InGaZnO₄ in the amorphous state, O atom (bonded to 3 In and 1 Ga; to 3 In without the defect; 2.75 Å from the defect) at an O vacancy holding one H (charge -1; as H on metal; the missing O was bonded to 2 In and 1 Ga; nearest metals Ga at 2.1 Å, Ga at 2.3 Å, In at 2.6 Å, In at 2.8 Å and In at 3.5 Å)
functional: LAK on r2SCAN geometries
remark: such values missed their lab check; a learned potential made the glass; it may ionize in a larger cell; metals trap two of the electrons, and in HSE06 such forms are almost never as stable as charge +1
¹⁷O QCC (C_Q): 0.84 MHz